DFT results

PBEsol gives Ni4ZnAl3 intermetallic [P4/mmm, tetragonal] a mean density of states in a window of roughly ±0.2 eV centred on EF of 0.439 states/eV per atom, a polycrystalline shear modulus in the Voigt-Reuss-Hill approximation of 65.27 GPa, a Hill-averaged Young's modulus of 173.9 GPa, a c11 of 204.5 GPa, a c12 of 158.1 GPa and a c13 of 156.5 GPa.

LDA gives the (11-20) surface plane of Zr4GaSnC2 (zirconium gallium tin carbide) [P-6m2, hexagonal] (film 5.0 angstroms in thickness) (remark: doubtful) a mean density of states in a window of roughly ±0.2 eV centred on EF of 0.736 states/eV per atom.

HISS gives the (110) surface plane of Zr4NiZn3 intermetallic [P4/mmm, tetragonal] (film 9.2 angstroms in thickness) a mean density of states in a window of roughly ±0.2 eV centred on EF of 0.668 states/eV per atom.

HSE12s gives the (0001) surface plane of Ag4In intermetallic [R-3m, rhombohedral] (film 11.7 angstroms in thickness) (remark: doubtful) a mean density of states in a window of roughly ±0.2 eV centred on EF of 0.271 states/eV per atom.

AM05 gives LaRhAsO [P4/nmm, tetragonal] a mean density of states in a window of roughly ±0.2 eV centred on EF of 0.582 states/eV per atom.

PBEsol predicts that CaMnIrGe2 (calcium manganese iridium germanide) [I-4m2, tetragonal] has a mean density of states in a window of roughly ±0.2 eV centred on EF of 0.339 states/eV per atom, a spin polarization around the Fermi energy of -4.69 % and a maximum spin magnetic moment on a single atom of 2.644 μ_B.

HSE06 predicts that TmFe2Si2 (thulium iron silicide) [I4/mmm, tetragonal] has a mean density of states in a window of roughly ±0.2 eV centred on EF of 0.205 states/eV per atom, a spin polarization around the Fermi energy of 2.83 % and a maximum spin magnetic moment on a single atom of 1.970 μ_B.

r2SCAN predicts that the (110) surface plane of Mn2FeAl3 intermetallic [P4/mmm, tetragonal] (film 8.0 angstroms in thickness) has a mean density of states in a window of roughly ±0.2 eV centred on EF of 0.511 states/eV per atom, a spin polarization around the Fermi energy of -43.24 % and a maximum spin magnetic moment on a single atom of 3.383 μ_B.

PBEsol predicts that LaNiRhSn2 intermetallic [P4/nmm, tetragonal] has a mean density of states in a window of roughly ±0.2 eV centred on EF of 0.533 states/eV per atom, a polycrystalline shear modulus in the Voigt-Reuss-Hill approximation of 46.46 GPa, a Hill-averaged Young's modulus of 122.8 GPa, a c11 of 175.8 GPa, a c12 of 71.93 GPa and a c13 of 94.79 GPa.

r2SCAN+SOC predicts that the (010) surface plane of PdAu2Sn4 intermetallic [C2/m, monoclinic] (film 6.3 angstroms in thickness) has a mean density of states in a window of roughly ±0.2 eV centred on EF of 0.418 states/eV per atom.

LDA predicts that the (110) surface plane of InGaAsSb [P4mm, tetragonal] (film 8.1 angstroms in thickness) has a mean density of states in a window of roughly ±0.2 eV centred on EF of 0.194 states/eV per atom.

PBEsol gives Mg3Y3Pd2Au intermetallic [P-62m, hexagonal] a mean density of states in a window of roughly ±0.2 eV centred on EF of 0.809 states/eV per atom.

HSE06 predicts that the (311) surface of VIr3 [Pm-3m] (5.7 Å film) has a mean density of states in a window of roughly ±0.2 eV centred on EF of 0.776 states/eV per atom.

PBEsol gives the (100) surface of Zr4CoPt [I422] (9.7 Å film) a mean density of states in a window of roughly ±0.2 eV centred on EF of 1.351 states/eV per atom.

PBEsol gives the (11-20) surface plane of Au2SnBi intermetallic [P-6m2, hexagonal] (film 6.7 angstroms in thickness) a mean density of states in a window of roughly ±0.2 eV centred on EF of 0.463 states/eV per atom.

r2SCAN+rVV10 predicts that the (110) surface plane of Ti3Cu intermetallic [P4/mmm, tetragonal] (film 6.1 angstroms in thickness) has a mean density of states in a window of roughly ±0.2 eV centred on EF of 1.510 states/eV per atom.

PBEsol predicts that the (110) surface plane of W4Mo5 intermetallic [I4/mmm, tetragonal] (film 20.0 angstroms in thickness) (remark: doubtful) has a mean density of states in a window of roughly ±0.2 eV centred on EF of 0.621 states/eV per atom.

HSE06 gives the (10-10) surface plane of La6RhCo2 intermetallic [P-31m, trigonal] (film 12.1 angstroms in thickness) a mean density of states in a window of roughly ±0.2 eV centred on EF of 0.870 states/eV per atom.

LDA gives the (010) surface plane of YRhGa intermetallic [Pnma, orthorhombic] (film 8.5 angstroms in thickness) a mean density of states in a window of roughly ±0.2 eV centred on EF of 0.710 states/eV per atom.

r2SCAN gives LaPd2GeSb [P4/nmm, tetragonal] a mean density of states in a window of roughly ±0.2 eV centred on EF of 0.392 states/eV per atom.

r2SCAN+SOC gives CrFe2Al intermetallic [P4/mmm, tetragonal] a mean density of states in a window of roughly ±0.2 eV centred on EF of 0.535 states/eV per atom, a maximum spin magnetic moment on a single atom of 1.422 μ_B and a largest single-atom μ_orb (magnitude) of 0.009 μ_B.

PBEsol predicts that the (111) surface plane of AuAg3In8 intermetallic [Pm-3m, cubic] (film 11.4 angstroms in thickness) (remark: doubtful) has a mean density of states in a window of roughly ±0.2 eV centred on EF of 0.297 states/eV per atom.

vdW-DF-C09 gives the (010) surface plane of PtNi2Cu3 intermetallic [Cm, monoclinic] (film 6.5 angstroms in thickness) a mean density of states in a window of roughly ±0.2 eV centred on EF of 1.068 states/eV per atom, a spin polarization around the Fermi energy of -46.79 % and a maximum spin magnetic moment on a single atom of 0.528 μ_B.

LDA predicts that the (11-20) surface of BaIr [R-3m] (8.7 Å film) has a mean density of states in a window of roughly ±0.2 eV centred on EF of 0.987 states/eV per atom and a maximum spin magnetic moment on a single atom of 0.000 μ_B.